At the DFT (r2SCAN) level, the (100) surface of SrZnBiSb (I4/mmm) (6.7 Å film) (remark: doubtful: the cell's symmetry or starting geometry may have kept it from a lower structure) shows a surface energy γ of 0.6 J m⁻². At the DFT (PBEsol) level, the (110) surface plane of Zr4RuRh (P4/mmm, tetragonal) (9.3 Å thick) shows a surface energy γ of 1.9 J m⁻². According to WC, the (110) surface of Be2SeTe (I-42d) (5.7 Å film) (remark: doubtful: it includes the strain energy of another functional's geometry) has a surface energy γ of 0.7 J m⁻². According to vdW-DF-cx+U+SOC, the (11-20) surface plane of ZnReF6 (R-3, rhombohedral) (5.2 Å thick) (remark: doubtful: it includes the strain energy of another functional's geometry) has a surface energy γ of 0.8 J m⁻². At the hybrid DFT (HSE06) level, the (11-20) surface plane of KTlCl2 (R3m, rhombohedral) (4.3 Å thick) shows a surface energy γ of 0.1 J m⁻². According to hybrid DFT (HSE06), the (11-20) surface plane of CsPtF6 (R-3m, rhombohedral) (4.0 Å thick) (remark: doubtful: it includes the strain energy of another functional's geometry) has a surface energy γ of 0.0 J m⁻². At the r2SCAN+D3(BJ)-ATM level, the (11-20) surface of Rb2YScS4 (P-3m1) (7.8 Å film) shows a surface energy γ of 0.7 J m⁻². At the DFT (LDA) level, the (100) surface plane of IrRhGe4 (I41/amd, tetragonal) (8.3 Å thick) (remark: doubtful: it includes the strain energy of another functional's geometry) shows a surface energy γ of 1.3 J m⁻². According to EAM (force field), the (100) surface of PtPd6Au2 (C2/m) (12.5 Å film) has a surface energy γ of 1.6 J m⁻². According to WC, the (100) surface plane of Pb2Sn2SeTe3 (C2/m, monoclinic) (14.5 Å thick) (remark: doubtful: it includes the strain energy of another functional's geometry) has a surface energy γ of 0.5 J m⁻². According to MACE-MPA-0+D3(BJ) (machine-learned potential), the (001) surface plane of KAsF6 (potassium hexafluoroarsenate) (C2/m, monoclinic) (12.6 Å thick) has a surface energy γ of 0.2 J m⁻². At the hybrid DFT (HSE06) level, the (010) surface of NbRhNi (Amm2) (3.6 Å film) (remark: doubtful: it includes the strain energy of another functional's geometry) shows a surface energy γ of 2.5 J m⁻². At the DFT (PBEsol) level, the (001) surface plane of AuHgS (C2/m, monoclinic) (12.9 Å thick) shows a surface energy γ of 0.6 J m⁻². At the N12 level, the (110) surface plane of BaAu2 (I41/amd, tetragonal) (9.4 Å thick) (remark: doubtful: it includes the strain energy of another functional's geometry) shows a surface energy γ of 0.4 J m⁻². According to DFT (r2SCAN), the (110) surface plane of Ag2SnTe3 (Cmc21, orthorhombic) (20.2 Å thick) has a surface energy γ of 0.3 J m⁻². At the MEAM (force field) level, the (110) surface plane of MnFe4Ni5 (P4/m, tetragonal) (7.8 Å thick) shows a surface energy γ of 2.2 J m⁻².